## tetragonal In5AgSe4S4 (P-42m, No. 111)
r²SCAN+rVV10 results
valence-band hole effective mass within the ab plane: 0.80 m0

## monoclinic Er2Rb2TeS6 (C2/m, No. 12)
r²SCAN+rVV10 results
hole effective mass along b: 0.99 m0
hole effective mass along the a axis: 1.1 m0
out-of-plane hole effective mass (⊥ ab): 14 m0